B transport along the symmetric Σ13 (510)[001] tilt grain boundary in bcc Mo
functional: r²SCAN
remark: this method missed its lab check
E_seg relative to the most stable bulk Mo site (negative = bound): -3.96 eV